Computed values

the gas-phase ligand exchange MoCl5 + BH3 → MoHCl4 + BH2Cl was studied in CCSD(T)//ωB97X-D3(BJ) (remark: not checked against measurements; its basis overbinds saddles with such heavy atoms, so the barrier is probably too low), where its transition-state enthalpy at 298 K (relative to the separated reactants, doublet path, step 2 of 2) equals -44.6 kJ/mol. the gas-phase reaction Hf(N(CH3)2)4 + cyclo[NHSiH2NHSiH2] → Hf(NHSiH2NHSiH2N(CH3)2)(N(CH3)2)3 (second reactant: a molecular model of a silazane ring of two Si; surface modeled: silicon nitride) was studied in PW6B95-D3(BJ)//ωB97X-D3(BJ) (remark: not checked against measurements; a structure keeps a stray imaginary mode), where its transition-state enthalpy at 298 K (relative to the separated reactants, singlet path, step 2 of 2) equals -79.9 kJ/mol. Within PBE0-D3(BJ)//ωB97X-D3(BJ), the gas-phase ligand exchange Rh(acac)3 + BH3 → RhH(acac)2 + BH2OC(CH3)(CHC(CH3)(O)) (acac: acetylacetonate) (remark: not checked against measurements) is found to have a transition-state enthalpy at 298 K (relative to the separated reactants, singlet path, step 2 of 2) of -23.6 kJ/mol. the gas-phase reaction RuCp2 + Si(OH)3(Si(OH)3) → Ru(Si(OH)3)Cp + Si(OH)3(cyclo[CHCHCHCHCH]) (second reactant: a molecular model of an oxygen vacancy, which is an Si-Si bond; surface modeled: silica) was studied in r2SCAN-D4//ωB97X-D3(BJ) (remark: not checked against measurements), where its transition-state enthalpy at 298 K (relative to the separated reactants, singlet path, step 2 of 2) equals 116.8 kJ/mol.